Simulation summary

| Compound | Case | Theory | Remark | Result |
|---|---|---|---|---|
| interstitial F in the subsurface of Si-terminated ZrSi2(021) | axes c < a < b, the most weakly bound atom of an adsorbed layer of 4.9 F atoms/nm² (3 per cell), with the others left on the surface, most stable site 2.58 to 5.16 Å deep | rev-vdW-DF2 | this method missed its lab check on pure metals | energy relative to the F adatom 2.72 eV |
| amorphous oxide of In and Ga in the atomic ratio 1:5 | Ga atom (bonded to 5 O; 3.90 Å from the defect) at interstitial H (charge -1; as a hydroxyl; nearest metals Ga at 2.2 Å, Ga at 2.4 Å, In at 2.7 Å, In at 3.0 Å and Ga at 3.2 Å) | r²SCAN | not checked against measurements; a learned potential made the glass; metals trap two of the electrons, and in HSE06 such forms are almost never as stable as charge +1; includes a lasting rearrangement of the glass; without the cell's charged background, about 0.2 eV higher per unit of positive charge; with the core hole its sign may differ | Ga 1s BE shift (initial state only) vs. mean Ga BE of the defect-free film 0.04 eV; initial-state chemical shift of the Ga 1s XPS binding energy from the same atom's defect-free value -0.04 eV |